DFT results

When indium in place of an tantalum atom in amorphous Ta36Si14N50 (site average) is calculated with r2SCAN (remark: not checked against measurements; a learned potential made the glass; some hops differ from the host atom's; only 1 site gave a value; sites were chosen for an easy hop of the host's atom), the binding energy to a neighbouring Ta vacancy (positive if they attract) is 0.86 eV.
We ran PBEsol on r2SCAN geometries on iridium in place of an tantalum atom in amorphous Ta4N (site average) (remark: not checked against measurements; a learned potential made the glass; sites were chosen for an easy hop of the host's atom) and found that its binding energy to a neighbouring Ta vacancy (positive if they attract) is -0.07 eV, its barrier to hop into a neighbouring Ta vacancy is 1.83 eV and its activation energy of the vacancy hop relative to Ta's own (barrier difference less binding) is 1.04 eV.
We ran PBEsol on r2SCAN geometries on potassium in place of an tantalum atom in amorphous Ta4N5 (site average) (remark: not checked against measurements; a learned potential made the glass; some hops differ from the host atom's; only 1 site gave a value; sites were chosen for an easy hop of the host's atom) and found that its binding energy to a neighbouring Ta vacancy (positive if they attract) is -0.56 eV and its activation energy of the vacancy hop relative to Ta's own (barrier difference less binding) is 2.41 eV.
When tungsten in place of an tantalum atom in amorphous Ta2N (site average) is calculated with r2SCAN (remark: not checked against measurements; a learned potential made the glass; sites were chosen for an easy hop of the host's atom), the binding energy to a neighbouring Ta vacancy (positive if they attract) is -0.16 eV, the barrier to hop into a neighbouring Ta vacancy is 0.60 eV and the activation energy of the vacancy hop relative to Ta's own (barrier difference less binding) is 0.09 eV.